DFT results

[rev-vdW-DF2] reaction Si(CH3)2(OC(CF3)(CHC(CF3)(O)))* → hfac* + Si(CH3)2* on Ir(111), hfac: hexafluoroacetylacetonate: Si-O distance in the transition state (breaking bond) = 2.39 Å, magnitude of the transition state's imaginary frequency (rigid slab) = 104 cm-1, net Bader charge on the adsorbate in the transition state = 0.00 e, zero-point correction to the forward barrier = -0.04 eV
[RPBE//rev-vdW-DF2] CH2C on the (211) surface of rhodium (remark: the same calculation in rev-vdW-DF2 missed its lab check): formation energy (against CH4(g) and H2(g)) = 2.30 eV
[r2SCAN+rVV10] δ-ZnCl2(100) surface, reaction Zn* + 2 Cl* + 2 HNMe2(g) → Zn vacancy + Zn(NMe2)2(g) + 2 HCl(g) at a top Zn atom (originally bonded to 4 Cl), 1.82 nm² cell (remark: this method missed its lab check on which materials etch): overall reaction energy per atom removed = 5.14 eV
[PBE0-D3(BJ)//ωB97X-D3(BJ)] ZrCl4⁺ + C2H4 + 2e⁻ channel in electron ionization of gas-phase ZrCl4(C2H4) (remark: not checked against measurements): thermochemical threshold energy at 0 K = 11.33 eV
[RPBE//rev-vdW-DF2] surface reaction Al(CH3)2ClF(ads) + RhF5(ads) → Rh(CH3)F5(ads) + Al(CH3)ClF(ads) on Al/Rh-terminated RhAl(110) (remark: this method puts whole depositions too far uphill): reaction energy (each species adsorbed separately) = 0.64 eV
[HSE06] interstitial O in amorphous In-Ga-Zn oxide (In:Ga:Zn = 1:3:6), at a site where it rests at charge 0 as a peroxide ion, with O bonded to Ga at 1.92 Å, Zn at 2.13 Å, Zn at 2.19 Å, and O bonded to Zn at 2.08 Å, Ga at 2.08 Å, Fermi level at the conduction band minimum, against ½O2 (remark: a learned potential made the glass; not checked against measurements, and a related check on crystals missed; a single hole may be bound too weakly; one site in one model; a lower form of another sort isn't counted): formation energy (charge -1) = 0.19 eV
[HSE06] V_O + F near the interface of a-Al2O3 on a-SiO2, 0.6 Å into the amorphous Al2O3 from interface 1 (remark: one site in one model): net spin moment (charge state -1) = 0.00 μB, length of the F atom's shortest bond, to Al (charge state -1) = 1.735 Å, intrinsic atomic orbital (IAO) charge of the F atom (charge state -1) = -0.50 e
[r2SCAN] ZrC [Fm-3m], cleavage on the (111) plane, cut between atomic planes 1.36 Å apart, with Zr outermost on one side and C on the other (remark: the electronic state may change as the cut opens; r2SCAN probably overstates the clean faces' magnetism): traction (at a rigid opening of 0.15 Å) = 28.2 GPa, traction (at a rigid opening of 0.3 Å) = 47.8 GPa, traction (at a rigid opening of 0.45 Å) = 59.8 GPa, traction (at a rigid opening of 0.6 Å) = 65.5 GPa, traction (at a rigid opening of 0.73 Å) = 66.9 GPa, traction (at a rigid opening of 0.8 Å) = 66.5 GPa
[PBE0-D3(BJ)/SMD//B3LYP-D4] HCl + Ge(OH)3(NHGeH3) → GeH3(NH2) + GeCl(OH)3 (in water), undissociated molecules at 1 mol/L in pure water, no explicit solvent (remark: checked against only a few measurements): Gibbs energy of reaction at 25 °C = -45.2 kJ/mol
[PBE0-D3(BJ)//ωB97X-D3(BJ)] electron-induced dipolar dissociation of gaseous IrO2H into O⁻ and Ir(O)H⁺ (remark: not checked against measurements): thermochemical threshold energy at 0 K = 13.63 eV
[HSE06] diamond (carbon), Mo(i) defect: distance from the Mo atom to its nearest neighbour, C (charge +1) = 1.82 Å, distance from the Mo atom to its nearest neighbour, C (charge 0) = 1.73 Å, distance from the Mo atom to its nearest neighbour, C (charge -1) = 1.73 Å
[r2SCAN] amorphous In-Ga-Zn-O (In:Ga:Zn = 10:1:1), O atom (bonded to 3 In; 3.42 Å from the defect) at interstitial H (charge +1; as a hydroxyl; nearest metals Ga at 2.4 Å, In at 2.6 Å, In at 2.9 Å, In at 3.1 Å and In at 3.3 Å) (remark: such values missed their lab check; a learned potential made the glass; includes a lasting rearrangement of the glass): quadrupole coupling C_Q of ¹⁷O = 2.36 MHz, field-gradient asymmetry η = 0.73